Simulation summary

[HSE] Bi5Sb3O16 (space group P-1): theoretical smallest valence-to-conduction band separation at the same k-point = 3.30 eV, theoretical band gap in the presence of spin-orbit coupling = 3.20 eV, density = 8.52 g/cm^3, decomposition energy ΔEd (compound minus competing phases) = 16 meV atom⁻¹
[r²SCAN] TlY7Sc8O16(O2)8 (space group Cm): net magnetization = 0.00 μB per atom
[HSE] AlLaCaO4 (space group Pnma, no. 62): atomic volume = 15.0 Å³/atom
[r²SCAN+U+rVV10] HfMnO3 (space group R-3, no. 148): enthalpy of formation = -3.09 eV per atom
[r²SCAN+U] MnRa2O3 (space group Pnma, no. 62): shear modulus G = 32 GPa, Young's modulus = 83 GPa
[r²SCANh] BiAl8Zn8As7S8 (space group Cm, no. 8): enthalpy of formation = -0.76 eV per atom
[r²SCAN] Co4GeAs3 (space group Pm, no. 6): bulk elastic modulus = 171 GPa
[r²SCAN] Rh3Ga5GeO14(0001) surface (space group R3, no. 146): specific surface energy = 1.23 J/m^2
[r²SCAN+rVV10] Ba4Sr3LaO8 (space group I4/mmm): surface energy of the most stable facet and termination = 0.49 J/m^2
[r²SCAN+U+rVV10] Cr2NiO7 (space group Cmcm, no. 63) (remark: the magnetic order is undecided): net magnetization = 0.00 μB per atom
[r²SCANh] pseudobrookite TiGa2O5: theoretical smallest valence-to-conduction band separation at the same k-point = 4.44 eV, density = 5.05 g/cm^3, decomposition energy ΔEd (compound minus competing phases) = 43 meV atom⁻¹
[r²SCAN] WNb38O40(120) surface (space group P4, no. 75): specific surface energy = 1.66 J/m^2
[r²SCAN] Rh7MgAg23EuF48 (space group P1, no. 1) (remark: the magnetic order is undecided): net magnetization = 0.08 μB per atom
[r²SCAN] Be2MgY2Si2O10 (space group P21/c, no. 14): net magnetization = 0.00 μB per atom
[r²SCAN] TiWO5 (space group P4/n): density = 5.50 g/cm^3, decomposition energy ΔEd (compound minus competing phases) = 82 meV atom⁻¹, cohesive energy (E_coh) = 6.50 eV per atom
[r²SCAN+rVV10] VAgRb2Se4 (space group Fddd, no. 70): enthalpy of formation = -1.01 eV per atom
[HSE] Ta4Cu2O11 (space group C2221, no. 20): theoretical band gap Eg = 2.67 eV
[HSE] Ca3Sr2SF8 (space group P-3m1, no. 164): theoretical band gap Eg = 4.81 eV
[RPBE] Pt3Th(0001) surface (space group P63/mmc, no. 194): DFT (RPBE) adsorption energy for O* = 0.56 eV, energy of adsorption of CO (GGA-RPBE) = -1.07 eV, ΔE(*O) − ΔE(*CO) (GGA-RPBE) = 1.62 eV
[r²SCAN] FeZrP (space group Pnma, no. 62): net magnetization = 0.00 μB per atom
[r²SCAN] Zn8Ni2Li3(100) surface (space group I-43m, no. 217), no spin: electron work function = 3.54 eV
[HSE06+D3] GaTeCl (space group Pca21, no. 29): theoretical band gap Eg = 3.27 eV
[r²SCAN] CdTa3P2S2 (space group P-3m1, no. 164): enthalpy of formation = -0.97 eV per atom
[r²SCAN+U+rVV10] La2CuSe4O12(100) surface (space group P21/c, no. 14): specific surface energy = 0.61 J/m^2
[r²SCAN] Al5Ir2Ni5GeSi2 (space group R3m, no. 160): density = 8.18 g/cm^3, decomposition energy ΔEd (compound minus competing phases) = 82 meV atom⁻¹, cohesive energy (E_coh) = 5.17 eV per atom, D(EF) = 0.31 per eV per atom
[r²SCAN] orthorhombic MnP(101) surface (space group Pnma, no. 62): specific surface energy = 1.19 J/m^2
[r²SCAN] B5C2N5 (space group P2/c, no. 13): theoretical band gap Eg = 1.90 eV
[r²SCAN+rVV10] BaSn2Bi (space group R-3m), (01-18) surface: specific surface energy = 0.59 J/m^2
[r²SCAN] FeAs3 (space group P-1, no. 2): maximum on-site magnetic moment = 1.19 μB, μ_0M_s = 0.00 T, absolute DOS spin polarization at EF = 0.00 %, energy change from FM to the most stable non-FM ordering = -27.2 meV per magnetic atom
[r²SCAN] Rb2SrTi2O6 (space group I4/mmm): weighted surface energy of the Wulff shape = 0.28 J/m^2, fraction of the Wulff shape covered by the predominant {hkl} family = 66 %, equilibrium crystal shape (ECS) flatness = 3.64, crystal elongation from the Wulff construction = 1, equilibrium morphology sphericity = 0.68, formation energy of a 5 nm nanoparticle = -2.892 eV per atom
[r²SCAN] Be3MgTe4 (space group I-42m, no. 121), point defect H_i: V(host + one H atom) − V(host) = 5.7 Å³, H-induced change in net cell magnetic moment (one atom added) = 0.00 μB
[r²SCAN] Ir2LaGe2 (space group I4/mmm, no. 139): atomic volume = 18.7 Å³/atom